DFT (LDA) gives monoclinic MgO3Zn2 [Cm, No. 8] (-1.6% (001) biaxial strain) (remark: doubtful) a strain energy of 4.336 meV atom⁻¹. DFT-PBE predicts that rhombohedral PbRu4Si3 [R3, No. 146] has a mean atomic volume of 15 Å³/atom. DFT (r2SCAN) predicts that cubic Cu2InLa [Fm-3m, No. 225] (remark: without LO-TO splitting) has an ω_max(Γ) of 151 cm⁻¹. DFT (LDA) predicts that a sheet of InSbSeTe2 (on the lattice of BiSbSeTe2) (remark: doubtful) has an E_vac − E_F of 5.2 eV. mBJ predicts that rhombohedral Li2MnO8V3 [R3m, No. 160] (at 8 gigapascals) (remark: doubtful) has an effective mass of electrons of 1.30 m0. WC predicts that trigonal ordered In0.5Ga0.5N [P3m1, No. 156] has a m_h* (harmonic average over directions) of 0.143 m0. DFT (LDA) predicts that orthorhombic ordered PbS0.125Se0.875 [Pmmm, No. 47] has a ΔE_f of -0.6 eV atom⁻¹. MACE-MPA-0 (machine-learned potential) predicts that orthorhombic Ag4In2SbSn [Pmm2, No. 25] (at 6 gigapascals) has a mean atomic volume of 21 Å³/atom. DFT-PBEsol gives B20 GeRu [P2_13, No. 198] (-2% (111) biaxial strain) a mean atomic volume of 14 Å³/atom. MACE-MPA-0 (machine-learned potential) gives Co3Pd [C2/m] (-1.5% biaxial strain in the (001) plane) a mean atomic volume of 12 Å³/atom. DFT-PBE gives La2CoNi7Zn2 [P-6m2] a magnetic moment of 0.1 Bohr magnetons per atom. MACE-MPA-0 (machine-learned potential) predicts that gamma-AlTi [P4/mmm, No. 123] (under uniaxial strain of +2% in the [100] direction) has a wavenumber of the lowest-lying optical phonon at the Brillouin zone centre (negative if imaginary) of 230.2 cm⁻¹.